First-principles data

With ωB97M-V//ωB97X-D3(BJ), we obtain for the gas-phase dissociative ionization e⁻ + SnCl2(OtBu) → SnCl(OtBu)⁺ + Cl + 2 e⁻ (remark: not checked against measurements) a thermochemical threshold energy at 0 K of 10.80 eV.